First-principles data

Calculations on FePtCo6 (space group P4/mmm) (+5.4% shear strain between [001] and [100]) with DFT-PBEsol yield a mean nearest-neighbour (NN) spacing of 2.416 Å, a shortest Co–X distance (X in the first shell) of 2.384 Å and a distance from Co to its farthest first-shell neighbor of 2.620 Å.

Calculations on MgZnPb2Sb4 (space group I-4) (on the lattice of MgZnGe2Sb4) with DFT-PBEsol yield a mean nearest-neighbour (NN) spacing of 2.597 Å and a mean distance d_avg of the 4 nearest atoms from the Pb site of 2.792 Å.

With DFT-PBEsol, we obtain for C1 La1 O1 Sc1 (space group R3m, rhombohedral) (constrained to the LaLuCO lattice) a mean nearest-neighbour (NN) spacing of 2.457 Å and a mean distance d_avg of the 6 nearest atoms from the Sc site of 2.425 Å.

Calculations on Ge1 O8 Si3 (space group Cmmm, orthorhombic) (under +1.12% shear between [010] and [001]) with DFT-PBEsol yield a mean nearest-neighbour (NN) spacing of 1.777 Å, a shortest Ge–X distance (X in the first shell) of 1.859 Å and a distance from Ge to its farthest first-shell neighbor of 1.898 Å.

With DFT-PBE, we obtain for Bi1 O6 Pb2 Sc1 (space group Fm-3m, cubic) a mean nearest-neighbour (NN) spacing of 2.256 Å and a unit cell dimension a of 8.345 Å.

Calculations on cesium iodide (space group Pm-3m, cubic) (constrained to the TlI lattice) with DFT-PBE yield a mean nearest-neighbour (NN) spacing of 3.706 Å and a mean distance d_avg of the 8 nearest atoms from the Cs site of 3.706 Å.

Calculations on Cr3 S1 Ti3 (space group Cm, monoclinic) (+2.4% biaxial strain in (010), no Poisson relaxation) with DFT (LDA) yield a mean nearest-neighbour (NN) spacing of 2.309 Å, a shortest Ti–X distance (X in the first shell) of 2.399 Å and a distance from Ti to its farthest first-shell neighbor of 3.141 Å.

Calculations on Al1 Ga1 In2 O6 (space group Cm, monoclinic) (under +2.25% shear between [001] and [010]) with DFT-PBEsol yield a mean nearest-neighbour (NN) spacing of 1.916 Å, a shortest Ga–X distance (X in the first shell) of 1.927 Å and a distance from Ga to its farthest first-shell neighbor of 2.135 Å.